Calculated properties

Calculations on LiHgVO4 (P-421m) with DFT-HSE06 yield a computed band gap of 3.9 eV.